Simulation summary

formula  symmetry  case  method  remark  result  lab value
KTP-type RbSnO(AsO4)  -  -  DFT-r2SCAN  -  density ρ 4.68 g/cm3; ΔE vs. competing phases -36 meV per atom; crystal binding energy relative to isolated atoms 4.41 eV atom⁻¹  -
TiSnO4  I4_1md  -  DFT-r2SCAN  -  density ρ 5.66 g/cm3; ΔE vs. competing phases 49 meV per atom; crystal binding energy relative to isolated atoms 5.74 eV atom⁻¹  -
(131) LuIn2 surface  Cmmm  -  DFT-r2SCAN  -  r2SCAN molecular adsorption energy of H2O -0.92 eV  -
(110) Sc2CoIn surface  Fm-3m  -  RPBE  -  DFT-RPBE adsorption energy E_ads of H -0.83 eV; DFT-RPBE OH adsorption energy -2.07 eV; RPBE adsorption energy difference ΔE_H − ΔE_OH 1.24 eV  -
monoclinic trinickel tetraselenide  -  -  RPBE  on (001)  RPBE electric double-layer capacitance 13.7 μF/cm²; potential of zero charge (RPBE) 0.24 V  -
Ba2Pd7ZnP3  I-4m2  -  DFT-r2SCAN  -  formation energy per atom -0.8 eV atom⁻¹  -
Sr2ZnTeO6  C2/m  -  DFT-r2SCAN  -  volume per atom 13 Å³/atom  -
Cu2ZnGeTe2Se2  C2  -  DFT-HSE06  -  theoretical bandgap 0.7 eV  -
Mg16Hf7TcO32  C2/m  (001) surface  DFT-r2SCAN  -  specific surface energy 0.8 J m-2  -
cubic perovskite STO  -  -  DFT-r2SCAN  -  density ρ 5.10 g/cm3; ΔE vs. competing phases -46 meV per atom  density = 5.13 g/cm³ (synthetic)
(111) L12 NbRu3 surface  -  -  RPBE  -  DFT-RPBE CO adsorption energy -1.781 eV  -
Mn3Sn2Ge  P6/mmm  -  DFT-r2SCAN  -  bulk modulus 95 GPa  -
Gd3InN  Pm-3m  -  r2SCAN+rVV10  -  density ρ 8.71 g/cm3; ΔE vs. competing phases -76 meV per atom; crystal binding energy relative to isolated atoms 5.18 eV atom⁻¹; D(EF) 0.31 per eV per atom  -
Mn5GeSi2  Amm2  Ga_i center  DFT-r2SCAN  -  binding energy of a single interstitial Ga atom -1.27 eV; volume occupied by a single inserted Ga atom 11.5 Å³; difference in total cell magnetic moment (with minus without one interstitial Ga atom) -1.48 μB  -
Al16Sb15AsO48  R3  -  optB86b-vdW  -  theoretical bandgap 2.9 eV  -
Cs2(NO2)(NO3)  Ima2  -  DFT-HSE06  -  theoretical smallest valence-to-conduction band separation at the same k-point 4.29 eV; theoretical band-gap energy (incl. SOC) 4.19 eV  -